Computed values

Crystal & Symmetry & Theory & Remark & AlN–ScN mixing energy (F-43m endmembers as reference) [meV/atom] \\
\hline
ordered Sc0.5Al0.5N & P-4m2 & r²SCANh & doubtful: it includes the strain energy of another functional's geometry & 115.8 \\